InP (indium monophosphide) (space group F-43m) ([100] tensile test under a steady hydrostatic tensile preload of 2 GPa, otherwise free to deform, stress and strain zeroed after preloading) was studied in r²SCAN, where its volume change at 15% tensile strain equals 6.5 %, its volume change at 17.5% tensile strain equals 8.0 %, its volume change at 20% tensile strain equals 9.6 %, its volume change at 22.5% tensile strain equals 11.2 %, its volume change at 25% tensile strain equals 13.0 % and its volume change at 27.5% tensile strain equals 14.8 %. Phosphorus replacing silicon (P_{Si}) in zinc blende GeSi (space group F-43m) (modeled as ordered, charge state q = +1) was studied in GGA-PBEsol, where its onsite force constant Φii of the phosphorus atom along any direction equals 11.0 eV/Å². Within DFT-LDA, the antipolar Pbca phase of ZrO2 with uncompensated oxygen vacancies at 3.12% of the oxygen sites (no external stress, supercell composition Zr32O62) (remark: not checked against measurements) is found to have a shortest pseudocubic lattice parameter of 4.987 Å, a middle pseudocubic lattice parameter of 5.009 Å and a long-axis lattice parameter of the pseudocubic cell of 5.212 Å. Within rev-vdW-DF2, HexSH adsorbed on bare W(110) (not dissociated, surface concentration 0.88E14 cm-2) (remark: at best metastable, as a reacted form is lower in r2SCAN+rVV10) is found to have a closest bonding distance of adsorbate S to surface W of 2.44 Å. Within r²SCAN, an O atom (bonded to 2 In and 1 Zn; 3.20 Å from the defect) at an O vacancy (charge 0; the missing O was bonded to 1 In and 2 Ga; nearest metals Ga at 1.7 Å, In at 1.9 Å, Ga at 2.4 Å, In at 3.3 Å and Ga at 3.4 Å) in InGaZnO4 quenched into the amorphous state at 3 K ps⁻¹ (remark: such values missed their lab check; a learned potential made the glass) is found to have a ¹⁷O C_Q of 4.76 MHz and an electric-field-gradient (EFG) asymmetry η of 0.63. The etch step (*Si)3SiH + HF(g) + HF(g) → (*Si)3SiF + HF(g) + H2(g) (HF replacing H, with a second HF as the proton's relay) on Si(111) with a full layer of H, one on each top Si atom (simulation cell with a 1.15 nm² cross-section parallel to the surface) was studied in RPBE//r2SCAN+rVV10 (remark: not checked against measurements), where its co-adsorption energy of both molecules before reaction (negative if bound) equals -0.12 eV, its E_rxn, isolated reactants to isolated products equals -0.85 eV, its energy of the adsorbed product state with respect to the separated reactants equals -0.94 eV and its desorption energy of the two gaseous products together equals 0.09 eV. substitutional Si on the W site in freestanding WSi2N4 monolayer was studied in HSE (remark: not checked against measurements), where its formation energy when neutral (from diamond-structure Si and bcc W) equals 4.70 eV. Within ωB97M-V//r2SCAN+rVV10, the reaction Ge-H* + SiMe3(NMe2) → Ge-SiMe3* + HNMe2 (SiMe3(NMe2) = (dimethylamino)trimethylsilane) on Ge(100)-(2×1):H with one H per dimer atom (cell footprint 1.28 nm²) (remark: not checked against measurements) is found to have a ΔEr for forming the adsorbed products from the non-interacting reactants of -0.44 eV, a ΔE, separated reactants → separated products of -0.10 eV and a desorption energy of the gaseous by-product of 0.35 eV. the pre-reaction complex for the gas-phase abstraction reaction HfCl4 + SiCl3 → HfCl3 + SiCl4 (spin multiplicity 2) was studied in r2SCAN-D4//ωB97X-D3(BJ) (remark: not checked against measurements; strong spin-orbit coupling is left out), where its enthalpy relative to the separated reactants at 298 K equals -20.4 kJ mol⁻¹. Within transition-state theory on r2SCAN+rVV10, one N2 molecule in Si28B6P4O75 model of BPSG with three B and two P for every 14 Si (in the ring of 7 Si, 1 B, 3 P and 11 O atoms forming one cell's bottleneck, centered 2.39 Å from the closest atom of the undeformed glass, with a closest contact of 2.58 Å between N and O) (remark: not checked against measurements; the glass is a bond-switching model; uncertain by an order of magnitude or more; a real film may be far more permeable) is found to have a log_10 of the 25 °C dilute-gas permeability through that cell, expressed in mol s⁻¹ m⁻¹ Pa⁻¹ of -23.7, a log_10 of the 200 °C dilute-gas permeability through that cell, expressed in mol s⁻¹ m⁻¹ Pa⁻¹ of -20.4, a log_10 of the 400 °C dilute-gas permeability through that cell, expressed in mol s⁻¹ m⁻¹ Pa⁻¹ of -18.6 and a log_10 of the 900 °C dilute-gas permeability through that cell, expressed in mol s⁻¹ m⁻¹ Pa⁻¹ of -16.7. Ti(N(CH3)2)3* on Al-terminated Al3Ti(110) was studied in optB88-vdW//rev-vdW-DF2 (remark: the same calculation in rev-vdW-DF2 missed its lab check), where its E_f (vs. Ti(s), CH4(g), NH3(g), H2(g)) equals 1.86 eV. Within PBEsol ΔSCF on r2SCAN+rVV10 geometries, a Hf atom (in C3H9HfNO; bonded to O and N, and to 2 O of the surface) of the adsorbed product of the step (O)2Hf(NEtMe)2* + H2O → (O)2Hf(NEtMe)(OH)* + HNEtMe (earlier: Hf(NEtMe)4 binds at O-H and loses NEtMe as HNEtMe, then the grafted group loses NEtMe as HNEtMe to another O-H) on am-SiO2 with a surface OH concentration of 4.1 per nm² (adsorbate coverage of 0.69 per nm²) (remark: not checked against measurements; one small patch, and a learned potential made the glass; the surface is metastable, as it has a lower form; the product may have lower forms; less sure for a transition metal in a compound) is found to have a Hf 4f7/2 binding energy minus that of Hf coordinated to 4 N in gas-phase TEMAHf of 1.91 eV. the conversion of HF and SiHBr(SiH3)2 to HBr and SiHF(SiH3)2 in an aqueous medium (1 mol dm⁻³ in pure water, undissociated forms, no explicit solvent) was studied in PBE0-D3(BJ)/SMD//B3LYP-D4 (remark: checked against only a few measurements; the continuum hydrates HF too weakly), where its ΔG_rxn at 25 °C equals -2.8 kJ mol⁻¹. Within LAK on r2SCAN geometries, Si3Ge (P-4m2) with B on 0.694% of the Si sites (2.5×10²⁰ cm⁻³) (ordered alloy, periodic array of neutral dopants, site beside 4 Si, at the undoped r2SCAN lattice, site symmetry -42m, no spin-orbit coupling) (remark: the same calculation in HSE06 missed its lab check; another form is close in energy, and other methods may prefer it) is found to have an optical m* for p-type carriers of 0.333 m₀ and a bare plasma frequency ωp of 1.02 eV. Niobium replacing zinc (Nb_{Zn}) in wurtzite zinc monoxide (space group P6_3mc) was studied in HSE, where its zero-phonon line (ZPL) for hole capture at q = +2 equals 2.20 eV, its Franck–Condon shift for hole capture at charge +2 equals 1.13 eV, its mean phonon energy Eph for capture of a hole by the +2 charge state equals 71 meV, its HR factor S, lower limit (h⁺ capture, charge state +2) equals 15.8, its classical energy barrier for hole capture by multiphonon emission at charge +2 equals 0.25 eV and its emission maximum assuming radiative hole capture by a center of charge +2 equals 1.07 eV. Within ωB97M-V without VV10//ωB97X-D3(BJ), gaseous Zn(acac)2 (name: bis(acetylacetonato)zinc) (remark: not checked against measurements) is found to have a static isotropic electronic polarizability α_iso of 24.4 Å³. a bilayer of α-In2Se3-type Ga2Se3 (fourfold side down) in AbBcA BcCaB stacking (registry given bottom first, anions in caps) was studied in r2SCAN+rVV10 (remark: not checked against measurements), where its valence band edge relative to the vacuum level above the top surface (at 0.32 of the distance from Γ to M) equals -6.370 eV, its contribution of layer 1 from the bottom to the valence band maximum equals 0.00 %, its contribution of layer 2 from the bottom to the valence band maximum equals 100 %, its E_CBM(M) − E_vac (top side) equals -6.083 eV, its contribution of layer 1 from the bottom to the conduction band minimum equals 97 % and its contribution of layer 2 from the bottom to the conduction band minimum equals 3 %. the gas-phase reaction InH2(vinyl) → InH + C2H4 was studied in transition-state theory on CCSD(T)//PBE0-D3(BJ) (remark: not checked against measurements), where its log10(k∞/s⁻¹) at 200 °C equals -10.9, its log10(k∞/s⁻¹) at 300 °C equals -6.6 and its log10(k∞/s⁻¹) at 400 °C equals -3.7. the gas-phase dissociative ionization e⁻ + LaH2(OH) → LaH(OH) + H⁺ + 2 e⁻ was studied in CCSD(T)//ωB97X-D3(BJ) (remark: not checked against measurements), where its minimum energy thermochemically required for the reaction at 0 K equals 16.45 eV. Within r2SCAN+rVV10, 12.5 cat.% Mo-doped tetragonal HfO2 (P42/nmc) with compensating vacancies on 6.25% of cation sites (zero stress, one Hf26Mo4O64 special quasirandom structure (SQS)) (remark: this method missed its lab check; the tetragonal cell is distorted, and is tetragonal only on average) is found to have a ΔE relative to the polar Pca2_1 phase of 1.2 meV per formula unit. Within ωB97X-D3(BJ), the pre-reactive complex of MoOCl4 and H2O in their gas-phase addition to form Mo(OH)2Cl4 (singlet state) is found to have a length of the H–O bond that is cleaved in the reaction of 0.97 Å, a H-O Mayer bond order (bond broken by the reaction) of 0.96, a Mo-O bond distance (bond that forms during the reaction) of 2.44 Å, a Mayer bond order for the molybdenum–oxygen bond established in the course of the reaction of 0.29, a H-O bond distance (bond that forms during the reaction) of 4.49 Å and a Mayer bond order for the hydrogen–oxygen bond established in the course of the reaction of 0.00. Within PBE0-D3(BJ)//ωB97X-D3(BJ), the gas-phase dissociative electron attachment e⁻ + C2H3Cl → CHClCH + H⁻ (parent molecule: chloroethylene) (remark: not checked against measurements) is found to have a minimum energy thermochemically required for the reaction at 0 K of 4.05 eV. Within GGA-PBEsol, Zn and Ti co-doped wurtzite AlN (16.7% and 16.7% of cation sites, respectively) ((0001) epitaxial film, +1% biaxial strain, alloy modeled by one Al32Zn8Ti8N48 SQS) (remark: not checked against measurements) is found to have a cell length a of 3.200 Å and a cell length c of 4.984 Å. the isolated neutral Mg–Cu diatomic system (lowest-energy spin-unrestricted solution found) was studied in scalar-relativistic r2SCAN, where its net number of unpaired electrons at 0.45 Å equals 1, its net number of unpaired electrons at 0.5 Å equals 3, its net number of unpaired electrons at 0.6 Å equals 3, its net number of unpaired electrons at 0.7 Å equals 3, its net number of unpaired electrons at 0.8 Å equals 3 and its net number of unpaired electrons at 1.1 Å equals 1.